Within r2SCAN+rVV10, AlMnO3 in R-3 (remark: not the ground state) is found to have a D(E) averaged from about 0.2 eV below to about 0.2 eV above EF of 0.563 states/eV per atom, an electron spin polarization in an energy window around EF of 100 % and a largest atomic spin magnetic moment of 3.576 Bohr magnetons.

Within HSE06, PtRh2Cd in Cmmm (on the lattice of PtRh2Zn) is found to have a D(E) averaged from about 0.2 eV below to about 0.2 eV above EF of 0.561 states/eV per atom and a ⟨vF⟩ of 6.350 10⁵ m/s.